First-principles data

According to PBE0-D3(BJ)/SMD//B3LYP-D4, the reaction of SiF3-OPO(OH)2 (phosphosilicate glass model cluster) with HF2⁻ in water to break the Si–O bond (3 additional explicit water molecules, 1 M etchant, associative mechanism) (remark: this method missed its lab check) has a Gibbs energy of the reactant complex relative to the separated reactants (25 °C) of -26.4 kJ/mol.